amorphous MoO3 with 4.1 × 10¹⁴ OH/cm² (model of Mo native oxide), reaction [C6H6N]* + MoCl5 → Cl* + [C6H6N]MoCl4 at a full inhibitor layer of aniline (bound by aniline + OH* → C6H6N* + H2O; 2.7 per nm²), less one molecule per cell,, 1.46 nm² periodic slab, gas held at 10 Pa by transition-state theory on r2SCAN+rVV10 (remark: not checked against measurements; a structure isn't fully relaxed; an inhibitor lifts off the surface, over an unknown barrier; from a constrained structure, not a true saddle; its electronic state is in doubt; one patch of a glass that a learned potential made; with estimated vibrations) → Arrhenius activation energy referenced to the adsorbed state at 400 °C 1.06 eV, log10 of the first-order pre-exponential factor for reaction of the adsorbed species in s⁻¹ at 400 °C 13.2, log10 of the forward rate constant from the adsorbed state (s⁻¹) at 400 °C 5.3, log10 of the reactive uptake coefficient at 400 °C -0.1
the reaction MoF6(g) + 6 Al(CH3)3(g) → Mo(s) + 6 Al(CH3)2F(g) + 3 C2H6(g) by ωB97M-V with measured sublimation enthalpies (remark: this method missed its lab check) → heat of reaction at 298 K (ΔH) -10.69 eV
α-cristobalite SiO2(101) with 4.9 single silanols per nm², adsorbed product of the step O-H* + SiPh(OMe)3 → O-SiPh(OMe)2* + MeOH, coverage 0.61 per nm² by r2SCAN on r2SCAN+rVV10 geometries (remark: the product may have lower forms) → vacuum-level shift upon adsorption (vs. the adsorbate-free surface) -0.68 eV
capacitor at V = 0 (film: wurtzite AlN (0001), both electrodes: HfN (111) with N termination), t_FE = 8 cation layers, HfN (rock salt) strained to the FE, abrupt interfaces, single domain by PBEsol on r2SCAN+rVV10 geometries (remark: not checked against measurements) → out-of-plane electric field in the film (negative when opposite to the polarization) 9.0 MV/cm
porous organosilicate glass (SiCOH) with a CH3:Si ratio of 2:3 (Si27C18O45H54 model), one H2 molecule, lowest-energy interstitial site of one cell, centre 2.7 Å from the nearest pristine host atom, shortest nonbonded contact H···H 2.56 Å by r2SCAN on r2SCAN+rVV10 geometries (remark: not checked against measurements; the glass is a bond-switching model) → solution energy (relative to the free gas, negative if bound) -0.02 eV
gas-phase reaction V(NEtMe)4 + NH3 → V(NH2)(NEtMe)3 + HNEtMe by ωB97M(2)//PBE0-D3(BJ) (remark: not checked against measurements) → molar enthalpy of reaction, Δ_rH_m, at 298 K 19.9 kJ/mol
amorphous In-Ga-Zn oxide (In:Ga:Zn = 2:1:1), O atom (bonded to 3 In and 1 Zn at 2.05 to 2.24 Å), defect-free, quenched sample 2 by HSE06 on r2SCAN geometries (remark: such values missed their lab check; a learned potential made the glass) → C_Q(¹⁷O) -2.62 MHz
pristine Ir(111), C atom (bonded to 3 H and C; C-C 1.50 Å) of intact adsorbed acetylacetone (enol), θ = 0.98 nm⁻² by PBEsol ΔSCF on r2SCAN+rVV10 geometries (remark: its lab check passed, but had no case like this) → C 1s binding energy (referenced to the Fermi level, calibrated to one measured line) 284.31 eV
amorphous InGaZnO4 of low density (5.24 g/cm³), O atom (bonded to 1 In and 2 Ga; 3.67 Å from the defect) at an O vacancy holding two H (charge 0; as two H on metals; the missing O was bonded to 2 In and 1 Ga; nearest metals Ga at 1.8 Å, In at 2.3 Å, In at 2.4 Å, Ga at 3.2 Å and Ga at 3.4 Å) by r²SCAN (remark: such values missed their lab check; a learned potential made the glass) → C_Q(¹⁷O) 5.09 MHz, asymmetry parameter η of the electric field gradient tensor 0.24
a Si dangling bond (backed by three O) near the interface of SiO2 on Si(001) (model 3), 3.6 Å into the amorphous SiO2 from interface 2, total charge 0, reaction: Si• + HF → Si-F + H by r2SCAN + harmonic transition-state theory (remark: one path at one site in one model; the released atom ends up bonded, not free; only H's modes are counted; no tunnelling; not checked against measurements) → hydrogen/deuterium rate ratio of the forward reaction at 125 °C 4.7, hydrogen/deuterium rate ratio of the forward reaction at 400 °C 2.6
4H-carborundum, Tc(Si), quasi-cubic Si site, spin moment 2 μB in charge state +1 and 1 μB in charge state 0 by HISS (remark: this method missed its lab check) → (+/0) CTL above the VBM 1.83 eV, donor ionization energy (+/0) 1.85 eV
SrTiO3 perovskite, (111) film clamped to the lattice of SrIrO3, space group Cc, pseudocubic axes a ≤ b ≤ c, single domain at 0 K and fixed strain by LDA (remark: the same calculation in r2SCAN+rVV10 missed its lab check; a very soft mode makes the permittivity uncertain normal to the film; functionals disagree over twofold along one direction; functionals disagree on how polar it is; the cell is polar, so this may be a frozen ferroelectric's response; omits the quantum motion that keeps real SrTiO3 non-polar) → average static permittivity ⟨ε_s⟩ 830, static dielectric constant perpendicular to the film 1110, static dielectric constant ε_0 in the a direction 1220, b-axis static k value 640, static relative permittivity along the c axis 640
amorphous gallium zinc oxide with an atomic Ga:Zn ratio of 2:1, O atom (neighbours Ga at 1.86 Å (which has 4 O), Ga at 1.88 Å (4 O), Ga at 2.01 Å (4 O); 2.49 Å from the defect) at an O vacancy (charge +1; the missing O was bonded to 3 Ga; nearest metals Ga at 1.8 Å, Ga at 1.9 Å, Ga at 2.7 Å, Ga at 3.4 Å and Zn at 3.4 Å) by HSE06 on r2SCAN geometries (remark: not checked against measurements; a learned potential made the glass; this form is never the stable one in HSE06) → ¹⁷O Fermi contact term -65.6 MHz, principal ¹⁷O HFCC (smallest in magnitude) -59.4 MHz, intermediate-magnitude ¹⁷O A-tensor principal component -59.4 MHz, ¹⁷O hyperfine coupling A_zz (largest-magnitude principal value) -78.0 MHz
dissociation of adsorbed Al(C2H5)3F into adsorbed Al(C2H5)3 and F on the Al/Ir-terminated IrAl(110) surface by rev-vdW-DF2 (remark: this method missed its lab check; a bond is so stretched that an adsorbate may be little more than its pieces) → activation energy from the adsorbed reactant 1.44 eV
surface reaction CH2CHCHC_ads → CHCHCHC_ads + H_ads on single-crystal Ru(0001) by harmonic transition-state theory on optB88-vdW//rev-vdW-DF2 (remark: the same calculation in rev-vdW-DF2 missed its lab check on barriers) → decadic logarithm of the forward rate coefficient in s⁻¹ at 200 °C 9.5, decadic logarithm of the forward rate coefficient in s⁻¹ at 300 °C 10.0, decadic logarithm of the forward rate coefficient in s⁻¹ at 400 °C 10.4, log10 of the reverse rate constant in s⁻¹ at 300 °C, per site at unit coverages 6.3
SiCl2* → SiCl* + Cl* on the Sc/Si-terminated ScSi(010) surface (lattice constants c < a < b) by rev-vdW-DF2 (remark: not checked against measurements; the program warned about an electronic state; a bond is so stretched that an adsorbate may be little more than its pieces) → energy change of the surface reaction, each species adsorbed on its own -1.14 eV